Calculated properties

formula & case & theory & remark & result \\
\hline
CH3CH(CH3)CH(CH3)CH3 adsorbed on Ru(10-11) & - & rev-vdW-DF2 & - & longest C–C bond in the adsorbed species 1.54 Å; d_C–H of the adsorbed species 1.14 Å \\
a free-standing (101) film of 8 cation layers cut from polar orthorhombic (Pca21) HfO2 & polar axis c, with 1 × (O added as a peroxide) on each face per 36 Å² cell & r2SCAN+rVV10 & not checked against measurements; it may have no barrier to the lower form; only metastable & average nearest-neighbour bond length in cation plane 7 starting from the polarisation's positive face 2.100 Å; average nearest-neighbour bond length in cation plane 8 starting from the polarisation's positive face 2.096 Å \\